First-principles data

When NbV4Fe5 in P4/mmm is calculated with PBEsol, the density of states within about 0.2 eV of the Fermi energy is 1.034 states/eV per atom, the spin polarization P close to the Fermi level is 47.73 %, the polycrystalline shear modulus in the Voigt-Reuss-Hill approximation is 82.13 GPa, the modulus of elasticity (Hill average) is 221.5 GPa, the elastic stiffness constant C11 is 363.1 GPa and the elastic stiffness constant C12 is 163.5 GPa.
When CoCu4Al5 in C2/m is calculated with SG4, the density of states within about 0.2 eV of the Fermi energy is 0.334 states/eV per atom.
We ran PBEsol on the Zr2VMnGe2(001) surface in P-4m2 (7.1 Å slab) and found that its density of states within about 0.2 eV of the Fermi energy is 1.061 states/eV per atom, its spin polarization P close to the Fermi level is -6.04 % and its maximum atom-resolved spin moment is 1.812 μ_B.
When the ScPt2Si2(100) surface in P4/nmm (7.7 Å slab) is calculated with r2SCAN+SOC, the density of states within about 0.2 eV of the Fermi energy is 0.591 states/eV per atom.
When a thin film exposing the (101) face of PdAuAl4 (approximately 14 Å thick, {111} in cubic notation, with indium replacing the outermost aluminum) is calculated with HISS, the density of states within about 0.2 eV of the Fermi energy is 0.308 states/eV per atom.
We ran OFR2 on Ti2Pt2In in P4/mbm and found that its density of states within about 0.2 eV of the Fermi energy is 0.612 states/eV per atom.
We ran HSE06 on the AgCu3(110) surface in P4/mmm (5.7 Å slab) (remark: doubtful) and found that its density of states within about 0.2 eV of the Fermi energy is 0.328 states/eV per atom.
We ran HISS on the VNi5(110) surface in C2/m (6.3 Å slab) and found that its density of states within about 0.2 eV of the Fermi energy is 0.378 states/eV per atom.
We ran HSE06 on the MoNiAu2(110) surface in P4mm (3.9 Å slab) and found that its density of states within about 0.2 eV of the Fermi energy is 0.236 states/eV per atom.
We ran r2SCAN on the InTeS2(11-20) surface in R-3m (13.2 Å slab) and found that its density of states within about 0.2 eV of the Fermi energy is 0.251 states/eV per atom.
When LaTeSe2O in P4/nmm is calculated with HSE06, the density of states within about 0.2 eV of the Fermi energy is 0.125 states/eV per atom.
We ran PBEsol on the Rh3BSn(100) surface in P4/mbm (11.4 Å slab) and found that its density of states within about 0.2 eV of the Fermi energy is 0.469 states/eV per atom.
When the LaC8(10-11) surface in P6/mmm (9.5 Å slab) is calculated with HSE06, the density of states within about 0.2 eV of the Fermi energy is 0.189 states/eV per atom.
When the CaRh2GeP(100) surface in I4mm (10.1 Å slab) is calculated with MS0, the density of states within about 0.2 eV of the Fermi energy is 0.487 states/eV per atom.
When the Zr3O(11-20) surface in P6322 (8.4 Å slab) is calculated with HSE06, the density of states within about 0.2 eV of the Fermi energy is 0.740 states/eV per atom.
When ZrTiAs in I4/mmm is calculated with HSE06, the density of states within about 0.2 eV of the Fermi energy is 0.408 states/eV per atom.